| compound | space group | theory | remark | calculated bandgap [eV] |
|---|---|---|---|---|
| BaLaBiFeO6 | Cm, #8 | HSE | - | 0.0 |
| Cs2Cu(SeO4)2·4H2O | P21/c | HSE | - | 4.7 |
| HfNbRh6 | P4/mmm | r²SCAN | - | 0.0 |
| Y6CSe2S3 | C2/m | HSE | - | 0.0 |
| CeTm4N5 | I4/m, #87 | r²SCAN | 4f levels left out | 0.0 |
| RbClF4 | I4/mcm | HSE | - | 5.5 |
| Zr6IrN4 | Cmcm, #63 | HSE | - | 0.0 |
| TiPd14In | P4/mmm, #123 | r²SCAN | - | 0.0 |
| Na4Cd3(CO3)4(OH)2 | P21/c, #14 | HSE | - | 4.8 |
| Cs3YU2Te6 | C2/m, #12 | r2SCAN+rVV10 | - | 0.3 |
| Ca2MnGaO5 | Ima2 | HSE | - | 0.3 |
| Na3Co(AsO4)(CO3) | P21, #4 | HSE | - | 4.6 |
| AcMgSnH | P4/nmm, #129 | HSE | - | 0.0 |
| Ba2HfF8 | Cm | r²SCAN | - | 7.2 |
| C14H11FN2OS | P-1, #2 | HSE | - | 3.3 |
| PdPtZn2 | P4/mmm, #123 | r²SCAN | - | 0.0 |